DFT results

When orthorhombic perovskite-structured LaScO3 (100) covered by Rh (111) is calculated with r2SCAN+rVV10, the equilibrium interface separation deq is 1.75 Å. We ran HSE06 + spin-orbit coupling on a GaP/GaAs1−xPx (x = 0.125) heterostructure on a (110) GaP substrate and found that its band offset CBM(GaAs0.875P0.125) − CBM(GaP) is -0.279 eV, its band offset VBM(GaP) − VBM(GaAs0.875P0.125) is -0.701 eV, its calculated band gap Eg of GaP is 2.22 eV and its calculated band gap Eg of GaAs0.875P0.125 is 1.24 eV.